Relaxed structures from a DFT study of O on As's site at the Ga core of the Frank partial of vacancy type in GaAs (F-43m)

They can include metastable forms and reference structures, such as a clean host or a free molecule. Learned potentials proposed many of the starting structures, and made any amorphous part.

The defect in the dipole's cell (As307Ga308O, charge -1), relaxed in r2SCAN:
616
Lattice="21.3215 -21.2769 -1.8854 20.0624 21.2769 1.9412 0 0 16.0337" pbc="T T T"
As 23.966 -11.873 0.048
Ga 26.286 -11.03 0.025
As 26.286 -8.573 0.03
Ga 28.517 -7.559 -0.027
As 33.055 -7.435 0.001
Ga 7.862 -6.646 0.043
Ga 35.269 -6.266 0.041
As 28.485 -5.134 -0.005
As 7.912 -4.175 0.03
Ga 30.557 -3.851 -0.03
As 35.279 -3.741 0.035
Ga 10.276 -3.62 -0.033
Ga 3.353 -2.961 0.028
Ga 37.637 -2.86 0.047
Ga 26.274 -1.465 -0.014
As 3.497 -0.474 0.04
As 37.709 -0.363 0.046
As 19.104 -18.349 0.09
Ga 21.489 -17.583 0.092
As 21.58 -15.12 0.071
Ga 23.937 -14.335 0.058
Ga 16.938 -14.112 0.077
As 16.99 -11.648 0.071
Ga 19.334 -10.962 0.065
Ga 12.422 -10.415 0.077
As 19.357 -8.516 0.065
As 12.439 -7.958 0.089
Ga 21.676 -7.775 0.057
Ga 14.807 -7.397 0.058
As 21.652 -5.339 0.066
As 14.84 -4.965 0.06
Ga 23.937 -4.568 0.062
Ga 17.187 -4.335 0.064
As 23.974 -2.145 0.081
As 17.25 -1.917 0.082
Ga 19.57 -1.186 0.054
Ga 12.704 -0.598 0.094
Ga 14.957 2.109 0.214
Ga 29.671 -1.679 0.472
As 12.6 1.734 0.87
Ga 9.468 7.591 1.774
As 7.358 6.194 1.933
As 14.097 7.647 1.916
As 9.523 10.054 1.856
As 16.311 11.016 1.944
Ga 11.681 11.352 1.895
As 18.639 14.311 1.949
Ga 27.458 -14.283 2.03
As 27.472 -11.781 2.035
Ga 29.678 -10.597 1.995
As 29.74 -8.13 2
Ga 25.144 -7.767 2.04
Ga 31.89 -6.787 2.022
As 25.139 -5.32 2.041
Ga 27.409 -4.406 2.037
As 31.889 -4.279 1.996
As 4.504 -3.841 2.031
Ga 6.893 -3.17 2.033
Ga 34.059 -2.947 2.035
As 27.676 -1.976 1.993
As 7.173 -0.654 2.022
As 34.075 -0.314 2.045
Ga 4.813 0.317 2.019
Ga 38.951 0.447 2.048
As 22.989 1.164 2.043
Ga 25.33 1.862 1.972
As 4.967 2.82 2.008
As 32.159 3.478 2.038
Ga 7.374 3.614 2.014
Ga 34.542 4.022 2.029
As 25.309 4.289 1.999
As 18.539 4.512 2.042
Ga 27.643 4.899 2.022
Ga 20.829 5.287 2.021
As 34.646 6.509 2.014
As 27.719 7.337 2.006
As 20.847 7.729 1.99
Ga 30.096 7.845 2.007
Ga 23.161 8.466 1.994
Ga 16.343 8.574 1.959
As 30.117 10.306 1.999
As 23.187 10.911 1.98
Ga 25.526 11.594 1.989
Ga 18.616 11.854 1.961
As 25.56 14.043 1.977
Ga 20.978 15.093 1.963
As 21.047 17.555 1.954
As 22.678 -18.411 2.101
Ga 17.935 -17.499 2.095
As 25.116 -15.147 2.065
As 18.059 -15.019 2.081
Ga 20.419 -14.283 2.078
As 20.474 -11.82 2.068
As 13.539 -11.345 2.072
Ga 22.811 -11.049 2.056
Ga 15.891 -10.725 2.075
As 22.834 -8.593 2.054
As 15.91 -8.275 2.076
As 8.954 -7.575 2.054
Ga 18.256 -7.632 2.071
Ga 11.303 -6.97 2.063
As 18.27 -5.197 2.078
As 11.319 -4.484 2.069
Ga 20.58 -4.466 2.073
Ga 13.728 -4.118 2.067
As 20.64 -2.03 2.079
As 13.706 -1.723 2.075
Ga 22.93 -1.257 2.078
Ga 16.086 -1.083 2.078
Ga 31.894 1.001 2.06
As 16.257 1.309 2.092
Ga 18.526 2.082 2.06
Ga 13.995 5.255 2.123
As 11.566 4.754 2.529
As 12.745 1.499 3.388
As 10.844 6.896 3.651
Ga 12.899 8.279 3.893
As 12.891 10.709 3.903
Ga 15.132 11.763 3.944
As 15.15 14.24 3.93
Ga 17.467 15.12 3.949
As 17.508 17.59 3.938
As 19.97 20.87 3.946
Ga 26.274 -11.037 4.042
As 26.281 -8.579 4.044
As 12.441 -7.943 4.046
Ga 28.517 -7.583 4.02
As 33.083 -7.49 4.013
Ga 35.279 -6.276 4.045
As 28.511 -5.189 4.036
Ga 30.575 -3.892 4.008
As 35.295 -3.747 4.032
Ga 3.352 -2.965 4.027
As 24.092 -2.114 4.046
Ga 26.359 -1.231 4.028
As 3.502 -0.48 3.998
Ga 1.162 0.392 3.994
Ga 35.364 0.504 4.042
As 26.402 1.146 4.034
Ga 21.867 2.008 4.047
Ga 15.046 2.105 4.03
As 8.553 2.616 4.043
As 35.618 3.038 4.037
Ga 3.746 3.652 3.994
As 28.737 4.102 4.049
As 21.916 4.441 4.035
Ga 24.231 5.156 4.018
Ga 17.437 5.335 4.047
As 31.206 6.932 4.022
Ga 33.57 7.472 4.022
As 24.275 7.593 3.99
As 17.441 7.769 3.986
Ga 26.611 8.258 3.988
Ga 19.739 8.571 3.997
As 26.639 10.695 3.986
As 19.75 11.021 3.974
Ga 29.012 11.239 4
Ga 22.077 11.781 3.985
As 22.12 14.241 3.972
Ga 24.472 14.961 3.982
Ga 19.874 18.391 3.952
As 19.105 -18.351 4.104
Ga 21.491 -17.588 4.107
As 21.579 -15.124 4.085
Ga 23.934 -14.342 4.074
Ga 16.941 -14.112 4.084
As 23.96 -11.879 4.063
As 16.997 -11.646 4.076
Ga 19.343 -10.954 4.073
Ga 12.431 -10.398 4.061
As 19.375 -8.505 4.07
Ga 21.699 -7.759 4.061
Ga 14.804 -7.376 4.087
Ga 7.855 -6.644 4.059
As 21.707 -5.315 4.063
As 14.826 -4.939 4.098
Ga 24.011 -4.547 4.051
Ga 17.175 -4.331 4.084
As 7.898 -4.168 4.062
Ga 37.646 -2.86 4.052
As 17.226 -1.912 4.077
Ga 19.533 -1.173 4.071
Ga 12.714 -0.787 4.138
As 37.715 -0.362 4.052
Ga 8.249 0.112 4.146
As 30.546 0.495 4.066
As 19.563 1.256 4.092
As 15.171 4.499 4.087
Ga 31.122 4.475 4.052
Ga 10.266 -3.644 4.176
Ga 29.589 -1.71 4.244
Ga 11.028 3.099 4.247
As 10.354 -1.225 4.817
Ga 28.613 1.813 4.818
Ga 9.552 7.343 5.776
As 9.588 9.89 5.816
As 7.345 6.152 5.897
As 13.989 7.526 5.934
Ga 11.69 11.299 5.908
Ga 27.491 -14.305 6.046
As 27.487 -11.8 6.035
Ga 29.715 -10.662 5.952
As 29.778 -8.192 5.994
Ga 31.915 -6.817 6.016
Ga 27.415 -4.381 6.039
As 31.946 -4.328 5.982
As 4.467 -3.857 6.04
Ga 34.089 -2.97 6.038
As 27.702 -1.95 5.977
As 34.129 -0.348 6.048
Ga 4.665 0.337 6.028
As 22.948 1.161 6.049
Ga 25.223 1.921 6.028
As 4.949 2.82 5.998
As 32.158 3.414 6.04
Ga 7.373 3.604 6.015
Ga 34.528 4.016 6.04
As 25.342 4.343 6.021
Ga 27.676 5.046 6.031
Ga 20.819 5.275 6.048
As 34.648 6.505 6.029
As 27.71 7.446 6.015
As 20.862 7.718 5.999
Ga 30.103 7.878 6.02
Ga 23.179 8.447 6.003
Ga 16.25 8.508 5.978
As 30.127 10.331 6.009
As 23.192 10.896 5.988
As 16.28 10.972 5.958
Ga 25.531 11.572 5.996
Ga 18.591 11.832 5.972
As 25.559 14.028 5.989
As 18.625 14.296 5.96
Ga 20.968 15.086 5.97
As 21.042 17.55 5.96
As 22.689 -18.41 6.115
Ga 17.929 -17.498 6.104
As 25.135 -15.148 6.075
As 18.057 -15.016 6.091
Ga 20.416 -14.28 6.086
As 20.474 -11.816 6.077
As 13.533 -11.32 6.079
Ga 22.809 -11.042 6.067
Ga 15.894 -10.733 6.08
As 22.838 -8.585 6.064
As 15.919 -8.289 6.077
Ga 25.148 -7.759 6.051
As 8.968 -7.58 6.062
Ga 18.264 -7.63 6.076
Ga 11.352 -7.096 6.078
As 25.153 -5.312 6.051
As 18.288 -5.196 6.079
As 11.404 -4.667 6.085
Ga 20.604 -4.464 6.069
Ga 13.739 -4.013 6.105
Ga 6.833 -3.171 6.063
As 20.659 -2.03 6.068
Ga 22.97 -1.266 6.058
Ga 16.21 -1.038 6.107
As 6.924 -0.638 6.082
Ga 38.959 0.443 6.061
Ga 31.94 0.878 6.07
As 16.062 1.365 6.138
Ga 18.4 2.097 6.086
As 18.515 4.524 6.073
Ga 13.899 5.078 6.072
As 13.857 -1.569 6.151
As 12.1 3.444 6.386
As 10.38 -1.188 7.344
Ga 28.623 1.805 7.292
As 10.689 6.888 7.844
Ga 12.827 8.207 7.933
As 12.865 10.666 7.933
As 15.136 14.236 7.948
Ga 26.287 -11.026 8.044
As 26.295 -8.571 8.048
Ga 28.541 -7.588 8.01
As 28.555 -5.191 8.018
As 7.911 -4.175 8.048
Ga 30.624 -3.862 7.953
Ga 10.274 -3.62 7.986
Ga 3.351 -2.962 8.045
As 24.109 -2.107 8.046
Ga 26.353 -1.188 7.989
Ga 8.332 0.209 7.962
Ga 1.16 0.393 8.034
As 30.539 0.471 8.042
As 26.389 1.18 8.025
As 8.583 2.828 8.044
As 35.614 3.033 8.043
Ga 3.766 3.652 8.004
As 28.74 4.109 8.017
As 21.933 4.429 8.048
Ga 31.126 4.476 8.029
Ga 24.243 5.151 8.037
As 31.208 6.935 8.022
Ga 33.568 7.489 8.027
As 24.276 7.589 8.021
As 17.449 7.771 7.979
Ga 26.61 8.259 8.036
Ga 19.745 8.57 7.992
As 26.636 10.694 8.013
As 19.75 11.019 7.978
Ga 29.007 11.239 8.013
Ga 15.106 11.75 7.953
Ga 22.076 11.775 7.987
As 22.111 14.233 7.977
Ga 24.458 14.949 7.986
Ga 17.458 15.118 7.96
As 17.503 17.591 7.952
Ga 19.876 18.393 7.963
As 19.995 20.872 7.955
As 19.103 -18.35 8.109
Ga 21.488 -17.583 8.11
As 21.581 -15.119 8.089
Ga 23.937 -14.334 8.076
Ga 16.941 -14.106 8.094
As 23.969 -11.871 8.066
As 16.998 -11.64 8.087
Ga 19.344 -10.95 8.081
Ga 12.425 -10.409 8.096
As 19.377 -8.501 8.079
As 12.442 -7.953 8.107
Ga 21.7 -7.75 8.068
As 33.055 -7.452 8.059
Ga 14.811 -7.392 8.077
Ga 7.861 -6.647 8.061
Ga 35.264 -6.269 8.065
As 21.713 -5.307 8.07
As 14.846 -4.96 8.079
Ga 24.019 -4.54 8.06
Ga 17.193 -4.33 8.087
As 35.275 -3.744 8.067
Ga 37.632 -2.862 8.07
As 17.275 -1.912 8.119
Ga 29.565 -1.744 8.108
Ga 19.605 -1.185 8.114
Ga 12.701 -0.596 8.116
As 3.497 -0.475 8.058
As 37.709 -0.364 8.065
Ga 35.353 0.497 8.067
As 19.582 1.246 8.061
Ga 21.886 1.992 8.071
As 15.112 4.519 8.116
Ga 17.392 5.34 8.08
Ga 14.958 2.114 8.234
Ga 10.722 4.379 8.157
As 12.6 1.737 8.886
As 27.797 -1.881 9.805
Ga 9.463 7.599 9.812
As 14.091 7.655 9.937
As 9.514 10.062 9.909
Ga 11.68 11.343 9.931
Ga 27.435 -4.296 9.992
As 4.503 -3.841 10.048
As 7.172 -0.653 10.039
Ga 4.812 0.317 10.037
As 4.967 2.82 10.026
As 32.152 3.467 10.044
Ga 7.373 3.615 10.033
Ga 34.533 4.022 10.043
Ga 27.649 4.91 10.043
Ga 20.834 5.286 10.047
As 7.357 6.195 9.956
As 34.649 6.511 10.032
As 27.722 7.346 10.024
As 20.849 7.727 10.009
Ga 30.1 7.852 10.031
Ga 23.165 8.461 10.015
Ga 16.339 8.577 9.976
As 30.12 10.312 10.018
As 23.188 10.907 9.998
As 16.306 11.018 9.962
Ga 25.526 11.592 10.007
Ga 18.613 11.856 9.977
As 25.56 14.042 9.994
As 18.636 14.313 9.967
Ga 20.976 15.093 9.979
As 21.044 17.555 9.972
As 22.678 -18.41 10.118
Ga 17.929 -17.499 10.111
As 25.117 -15.143 10.083
As 18.059 -15.018 10.098
Ga 20.419 -14.278 10.094
Ga 27.457 -14.273 10.051
As 20.478 -11.814 10.084
As 27.471 -11.767 10.059
As 13.543 -11.343 10.088
Ga 22.814 -11.036 10.072
Ga 15.894 -10.721 10.091
Ga 29.666 -10.553 10.05
As 22.845 -8.578 10.067
As 15.92 -8.269 10.091
As 29.714 -8.077 10.081
Ga 25.152 -7.734 10.051
As 8.955 -7.575 10.072
Ga 18.268 -7.623 10.084
Ga 11.304 -6.969 10.081
Ga 31.871 -6.739 10.061
As 25.176 -5.286 10.056
As 18.298 -5.187 10.088
As 11.32 -4.484 10.086
Ga 20.614 -4.453 10.08
As 31.843 -4.247 10.051
Ga 13.729 -4.117 10.084
Ga 6.891 -3.169 10.05
Ga 34.025 -2.952 10.061
As 20.769 -2.022 10.104
As 13.71 -1.721 10.093
Ga 23.12 -1.276 10.138
Ga 16.091 -1.082 10.098
As 34.053 -0.319 10.056
Ga 38.949 0.445 10.067
Ga 31.845 0.982 10.07
As 23.011 1.152 10.078
As 16.26 1.311 10.108
Ga 25.339 1.863 10.124
Ga 18.532 2.082 10.082
As 25.319 4.293 10.061
As 18.542 4.513 10.06
Ga 13.993 5.262 10.142
As 11.565 4.755 10.55
As 12.745 1.499 11.401
As 10.846 6.896 11.677
Ga 12.899 8.283 11.921
As 12.889 10.714 11.939
Ga 30.473 -3.664 12.015
Ga 3.352 -2.964 12.043
Ga 29.182 -1.631 11.992
As 3.502 -0.479 12.016
Ga 1.161 0.392 12.011
As 30.494 0.446 12.044
Ga 35.351 0.499 12.044
Ga 15.044 2.107 12.043
As 35.611 3.035 12.05
Ga 3.747 3.655 12.011
As 31.208 6.921 12.039
Ga 33.568 7.471 12.038
As 24.275 7.596 12.019
As 17.441 7.771 12
Ga 26.612 8.257 12.009
Ga 19.739 8.573 12.013
As 26.64 10.695 12.005
As 19.749 11.023 11.989
Ga 29.013 11.24 12.019
Ga 15.131 11.767 11.965
Ga 22.076 11.784 11.998
As 15.146 14.243 11.955
As 22.119 14.242 11.987
Ga 24.471 14.961 11.999
Ga 17.464 15.121 11.969
As 17.502 17.59 11.961
Ga 19.869 18.391 11.971
As 19.969 20.87 11.964
As 19.104 -18.35 12.118
Ga 21.49 -17.586 12.122
As 21.579 -15.122 12.101
Ga 23.934 -14.335 12.09
Ga 16.934 -14.117 12.099
As 23.958 -11.87 12.079
As 16.995 -11.65 12.091
Ga 19.341 -10.953 12.088
Ga 26.27 -11.015 12.059
Ga 12.43 -10.401 12.077
As 26.269 -8.553 12.065
As 19.379 -8.502 12.085
As 12.442 -7.945 12.062
Ga 21.704 -7.75 12.073
As 33.065 -7.454 12.051
Ga 14.807 -7.376 12.101
Ga 28.446 -7.424 12.07
Ga 7.855 -6.643 12.075
Ga 35.27 -6.266 12.068
As 21.722 -5.307 12.073
As 28.403 -4.996 12.131
As 14.834 -4.938 12.11
Ga 24.017 -4.497 12.062
Ga 17.185 -4.331 12.091
As 7.897 -4.168 12.079
As 35.276 -3.743 12.057
Ga 37.631 -2.86 12.074
As 24.36 -2.094 12.115
As 17.256 -1.912 12.08
Ga 19.577 -1.184 12.067
As 37.707 -0.362 12.068
As 26.42 0.983 12.134
As 19.57 1.249 12.109
Ga 21.876 1.994 12.076
As 8.553 2.616 12.06
As 28.733 4.112 12.068
As 21.922 4.432 12.056
As 15.17 4.5 12.101
Ga 31.12 4.457 12.064
Ga 24.235 5.16 12.062
Ga 17.435 5.337 12.061
Ga 10.265 -3.645 12.192
Ga 12.709 -0.787 12.15
Ga 8.247 0.112 12.163
Ga 11.028 3.096 12.263
Ga 26.814 -1.426 12.692
As 10.351 -1.225 12.83
Ga 28.606 1.816 12.788
Ga 9.551 7.353 13.799
As 9.589 9.906 13.845
As 7.346 6.157 13.915
Ga 11.684 11.329 13.939
As 27.485 -11.787 14.047
Ga 29.701 -10.619 13.96
As 29.75 -8.132 13.993
Ga 31.871 -6.725 14.027
As 31.852 -4.21 13.989
Ga 23.02 -1.304 14.023
Ga 4.665 0.338 14.045
Ga 31.903 0.807 14.031
Ga 25.243 1.876 14.043
As 4.95 2.822 14.014
Ga 7.374 3.607 14.032
As 34.639 6.492 14.043
As 27.708 7.438 14.036
As 13.995 7.521 13.952
As 20.86 7.72 14.013
Ga 30.102 7.867 14.035
Ga 16.253 8.508 13.994
Ga 23.173 8.461 14.019
As 30.127 10.324 14.026
As 23.189 10.906 14.004
As 16.284 10.972 13.974
Ga 25.532 11.573 14.013
Ga 18.593 11.834 13.988
As 25.56 14.029 14.006
As 18.627 14.297 13.976
Ga 20.968 15.087 13.986
As 21.043 17.551 13.976
As 22.69 -18.408 14.13
Ga 17.928 -17.5 14.118
As 25.135 -15.144 14.09
As 18.053 -15.02 14.107
Ga 20.412 -14.284 14.102
Ga 27.491 -14.297 14.06
As 20.466 -11.823 14.094
As 13.526 -11.332 14.094
Ga 22.799 -11.049 14.083
Ga 15.887 -10.741 14.095
As 22.816 -8.597 14.085
As 15.915 -8.295 14.092
Ga 25.12 -7.775 14.073
As 8.968 -7.582 14.077
Ga 18.26 -7.636 14.089
Ga 11.353 -7.098 14.093
As 25.062 -5.339 14.092
As 18.283 -5.201 14.091
As 11.406 -4.669 14.1
Ga 20.599 -4.468 14.074
Ga 13.741 -4.015 14.116
As 4.468 -3.856 14.056
Ga 6.834 -3.171 14.079
Ga 34.059 -2.953 14.059
As 20.685 -2.037 14.07
Ga 16.208 -1.041 14.099
As 6.923 -0.638 14.099
As 34.126 -0.35 14.061
Ga 38.956 0.444 14.073
As 22.957 1.135 14.069
As 16.059 1.362 14.148
Ga 18.395 2.096 14.093
As 32.14 3.368 14.052
Ga 34.508 3.999 14.053
As 25.345 4.309 14.055
As 18.511 4.523 14.084
Ga 27.669 5.037 14.054
Ga 13.9 5.072 14.088
Ga 20.815 5.275 14.057
Ga 27.219 -4.225 14.169
As 13.856 -1.571 14.157
As 12.105 3.434 14.4
O 26.912 -2.343 14.463
Ga 28.589 1.777 15.268
As 10.382 -1.189 15.357
As 10.7 6.875 15.851
Ga 12.832 8.204 15.948
As 12.875 10.665 15.944
Ga 8.334 0.208 15.978
Ga 1.16 0.394 16.05
As 26.405 0.967 15.989
Ga 3.767 3.655 16.02
As 28.719 4.071 16.038
Ga 31.108 4.442 16.036
Ga 24.232 5.167 16.031
As 31.198 6.908 16.037
Ga 33.557 7.475 16.04
As 24.27 7.601 16.031
As 17.45 7.769 15.995
Ga 19.745 8.571 16.006
As 26.636 10.693 16.03
As 19.751 11.019 15.994
Ga 29.007 11.237 16.027
Ga 15.113 11.752 15.969
Ga 22.075 11.78 16.004
As 15.142 14.237 15.961
As 22.111 14.236 15.994
Ga 24.459 14.95 16.003
Ga 17.462 15.119 15.976
As 17.504 17.591 15.966
Ga 19.877 18.395 15.978
As 19.994 20.874 15.971
As 30.546 0.512 16.092
Ga 35.355 0.503 16.074
As 19.57 1.246 16.068
Ga 21.872 1.991 16.063
As 8.584 2.826 16.059
As 35.612 3.034 16.057
As 21.925 4.43 16.055
As 15.113 4.513 16.131
Ga 17.391 5.338 16.093
Ga 26.608 8.258 16.053
Ga 10.726 4.368 16.169
